Computed values

Fe3Mn in P63/mmc, V_Fe[0], site 6g at 0.5 0 0, Fe-rich; r2SCAN; formation energy 1.62 eV
Ba5N6Ti2 in P-1, V_Ba[0], site 2i at 0.04 0.22 0.05, Ba-rich; r2SCAN; formation energy 4.02 eV
Cd3ZnSe4 in P-43m, neutral Se vacancy, Se-rich; r2SCAN+rVV10; formation energy 2.75 eV
Ni2P2Sr in I4/mmm, V_Ni[0], Ni-rich; r2SCAN; formation energy 1.38 eV
CuGa2O10Se3 in Pmna, V_Ga[0], site 4h at 0 0.51 0.12, Ga-rich; r2SCAN; formation energy 6.98 eV
CaGe2O5 in P-1, neutral O vacancy, site 2i at 0.26 0.36 0.58, O-rich; r2SCAN; formation energy 3.84 eV
Li5Tl2 in R-3m, V_Li[0], site 3a at 0 0 0, Li-rich; r2SCAN; formation energy 0.77 eV
Al3N4Y in Cm, V_Y[0], Y-rich; r2SCAN; formation energy 6.15 eV